Calculated properties

We ran vdW-DF-C09 on a neutral Al interstitial in InAl4Sb5 (I-4m2) (30-atom cell) and found that its calculated largest spacing between adjacent energy levels near the Fermi level is 0.222 eV and its calculated energy separation between the highest filled and lowest empty states is 0.000 eV.

We ran DFT (r2SCAN) on CuPd₁₄Mn (#123) and found that its near-Fermi-level density of states (DOS, window half-width ≈ 0.4 eV) is 1.145 states/eV per atom, its spin polarization P close to the Fermi level is -16.54 % and its maximum local spin moment is 4.258 μB.

When a HgCd₄S₃Te₂(010) slab (#8) (film 6.5 angstroms in thickness) is calculated with r2SCAN+D4, the γ_surf is 0.4 J/m2.

When an YMg₄Ca₅(101) slab (#123) (film 15.2 angstroms in thickness) is calculated with hybrid DFT (HSE06), the near-Fermi-level density of states (DOS, window half-width ≈ 0.2 eV) is 0.856 states/eV per atom.

When a neutral O vacancy in BiNbO4 (I41/a) (24-atom cell) is calculated with B3LYP, the calculated largest spacing between adjacent energy levels near the Fermi level is 2.505 eV and the calculated energy separation between the highest filled and lowest empty states is 2.505 eV. As measured, undoped BiNbO4 (phase not stated) has a band gap of 2.6 eV.

We ran hybrid DFT (HSE06) on a neutral Ti vacancy (site 4 of 5) in Ti12PtIn3 (P4/mmm) (32-atom cell, from the pure elements) (remark: doubtful: it includes the strain energy of another functional's geometry) and found that its E_f is 1.5 eV.

When a Na₂FrSbS₄(100) slab (#121) (film 7.3 angstroms in thickness) is calculated with DFT (PBEsol), the EA is 3.6 eV.

When a (112̄0)-oriented film of AlZn₄Pt₂Si (~10 Å thick, indexed on the ordered crystal's axes, outermost Pt replaced by Rh) is calculated with DFT (PBEsol), the average nearest-neighbor distance is 2.470 angstrom, the thickness excluding van der Waals radii is 8.521 angstrom and the nearest-neighbor distance between a substituted site and the rest of the film is 2.248 angstrom.

When O substituting for S (site 2 of 2) in BaHf4S8 (R-3m) (1 in 16) is calculated with DFT (PBEsol), the substitutional energy is -2.1 eV.

When MgCrF6 (P312) is calculated with hybrid DFT (HSE06) (remark: doubtful), the calculated largest spacing between adjacent energy levels near the Fermi level is 2.941 eV.

When a substitutional Cl impurity at the O site (site 3 of 3) in Ru₂O₅ (#15) (1 of 20 replaced) is calculated with DFT (r2SCAN), the near-Fermi-level density of states (DOS, window half-width ≈ 0.4 eV) is 0.625 states/eV per atom.

When a RhHfSi(010) slab (#62) (film 7.8 angstroms in thickness) is calculated with DFT (LDA), the calculated Eg is 0.0 eV.

When W₂ZrO₈ (#15) is calculated with DFT (r2SCAN), the average nearest-neighbor distance around W (CN = 5) is 1.896 angstrom.

When the (010) surface of Ti2Pd3 (Cmcm) (9.4 Å film) is calculated with hybrid DFT (HSE06), the near-Fermi-level density of states (DOS, window half-width ≈ 0.4 eV) is 0.614 states/eV per atom.

We ran DFT (PBEsol) on Sc4AsP2Se (P4/mmm) and found that its K0 is 100 GPa.

We ran N12 on the neutral S vacancy (next to 3 Mg and 1 Zn) in Zn₂HgMg₂S₅ (#8) (30-site supercell, all Δμ = 0 relative to the elemental phases) (remark: doubtful: it includes the strain energy of another functional's geometry) and found that its E_f is 3.9 eV.